DFT results

Task: estimate the r²SCAN result for V5Cr (space group Cmmm).
Answer: max. atomic moment 1.15 μB, magnetisation μ_0M 0.18 T, absolute value of the spin polarization at E_F 3 % and energy of the lowest non-ferromagnetic order relative to the ferromagnetic state -14 meV per magnetic atom